Formula  System  Theory  Remark  ⁷¹Ga quadrupole coupling C_Q (eQV_zz/h) [MHz]
InGaZnO4 in the amorphous state  Ga atom (bonded to 4 O; to 5 O without the defect; 2.24 Å from the defect) at an O vacancy holding one H (charge -1; as H on metal; the missing O was bonded to 1 In, 2 Ga and 1 Zn; nearest metals Ga at 2.0 Å, Zn at 2.0 Å, Ga at 2.2 Å, In at 2.4 Å and Zn at 3.3 Å)  LAK on r2SCAN geometries  such values missed their lab check; a learned potential made the glass; it may ionize in a larger cell; metals trap two of the electrons, and in HSE06 such forms are almost never as stable as charge +1  18.7